Simulation summary

We ran PET-MAD-S 1.6 (machine-learned potential) on W2GeSi3 (space group Cm, monoclinic) and found that its arithmetic mean of the Voigt and Reuss shear moduli is 162.8 GPa, its VRH-averaged elastic modulus E is 381.1 GPa, its Poisson's ratio ν_H in the Hill approximation is 0.170, its isotropic aggregate V_P is 6.231 km s⁻¹, its aggregate shear-wave velocity V_S is 3.928 km s⁻¹ and its elastic Debye temperature θ_D is 537.2 K. We ran MACE-MPA-0 (machine-learned potential) on Sn4SSeTe2 (space group C2/m) and found that its arithmetic mean of the Voigt and Reuss shear moduli is 20.06 GPa and its VRH-averaged elastic modulus E is 52.10 GPa. When stannite Cu2ZnSiS4 (space group I-42m, tetragonal) is calculated with MACE-MPA-0 (machine-learned potential), the arithmetic mean of the Voigt and Reuss shear moduli is 32.72 GPa, the VRH-averaged elastic modulus E is 86.13 GPa, the elastic tensor component C11 is 106.4 GPa, the elastic tensor component C12 is 67.57 GPa, the elastic tensor component C13 is 64.27 GPa and the elastic tensor component C33 is 99.35 GPa. We ran MACE-MPA-0 (machine-learned potential) on La2BiFeO6 (space group P-6m2) and found that its arithmetic mean of the Voigt and Reuss shear moduli is 39.63 GPa, its VRH-averaged elastic modulus E is 107.2 GPa, its elastic tensor component C11 is 175.4 GPa, its elastic tensor component C12 is 114.8 GPa, its elastic tensor component C13 is 88.71 GPa and its elastic tensor component C33 is 158.7 GPa. We ran PET-OMat-S (machine-learned potential) on half-Heusler HfCoBi (space group F-43m, cubic) and found that its arithmetic mean of the Voigt and Reuss shear moduli is 68.57 GPa, its VRH-averaged elastic modulus E is 172.6 GPa, its elastic tensor component C11 is 240.5 GPa, its elastic tensor component C12 is 58.34 GPa, its elastic tensor component C44 is 56.63 GPa and its Poisson's ratio ν_H in the Hill approximation is 0.258. We ran SevenNet-l3i5 (machine-learned potential) on Mn2ZrTiO6 (space group R3, rhombohedral) and found that its arithmetic mean of the Voigt and Reuss shear moduli is 49.64 GPa, its VRH-averaged elastic modulus E is 133.9 GPa, its elastic tensor component C11 is 252.3 GPa, its elastic tensor component C12 is 136.3 GPa, its elastic tensor component C13 is 95.18 GPa and its elastic tensor component C33 is 194.3 GPa. We ran MACE-MPA-0 (machine-learned potential) on CoNiGeSi (space group Pm, monoclinic) and found that its arithmetic mean of the Voigt and Reuss shear moduli is 69.49 GPa, its VRH-averaged elastic modulus E is 181.8 GPa, its Poisson's ratio ν_H in the Hill approximation is 0.308, its isotropic aggregate V_P is 5.912 km s⁻¹, its aggregate shear-wave velocity V_S is 3.114 km s⁻¹ and its elastic Debye temperature θ_D is 444.9 K. When HfSiC2 (space group P3m1, trigonal) is calculated with MACE-MPA-0 (machine-learned potential), the arithmetic mean of the Voigt and Reuss shear moduli is 22.82 GPa, the VRH-averaged elastic modulus E is 65.42 GPa, the elastic tensor component C11 is 257.2 GPa, the elastic tensor component C12 is 135.6 GPa, the elastic tensor component C13 is 100.2 GPa and the elastic tensor component C33 is 289.9 GPa. We ran MACE-MPA-0 (machine-learned potential) on Li2TaAsO6 (space group R3, rhombohedral) and found that its arithmetic mean of the Voigt and Reuss shear moduli is 110.0 GPa, its VRH-averaged elastic modulus E is 264.2 GPa, its elastic tensor component C11 is 275.1 GPa, its elastic tensor component C12 is 50.87 GPa, its elastic tensor component C13 is 96.29 GPa and its elastic tensor component C33 is 294.0 GPa. When InGa2Sb3 (space group Cm, monoclinic) is calculated with PET-MAD-S 1.6+D3(BJ) (machine-learned potential), the arithmetic mean of the Voigt and Reuss shear moduli is 26.53 GPa and the VRH-averaged elastic modulus E is 67.08 GPa. We ran PET-MAD-S 1.6 (machine-learned potential) on In2GaPAs2 (space group P3m1, trigonal) and found that its arithmetic mean of the Voigt and Reuss shear moduli is 30.59 GPa, its VRH-averaged elastic modulus E is 78.54 GPa, its elastic tensor component C11 is 104.2 GPa, its elastic tensor component C12 is 40.34 GPa, its elastic tensor component C13 is 33.14 GPa and its elastic tensor component C33 is 123.6 GPa. When NaAgNb2O6 (space group R3) is calculated with SevenNet-l3i5 (machine-learned potential), the arithmetic mean of the Voigt and Reuss shear moduli is 23.69 GPa, the VRH-averaged elastic modulus E is 66.09 GPa, the elastic tensor component C11 is 169.5 GPa, the elastic tensor component C12 is 87.37 GPa, the elastic tensor component C13 is 67.76 GPa and the elastic tensor component C33 is 159.5 GPa.